Calculated properties

Task: estimate the LAK on r2SCAN geometries result for a Zn atom (bonded to 4 O; 3.88 Å from the defect) at interstitial H (charge +1; as a hydroxyl; nearest metals Zn at 2.2 Å, Ga at 2.4 Å, In at 2.7 Å, Ga at 2.8 Å and In at 2.9 Å) in amorphous InGaZnO4 (remark: such values missed their lab check; a learned potential made the glass).
Answer: ⁶⁷Zn C_Q -18.5 MHz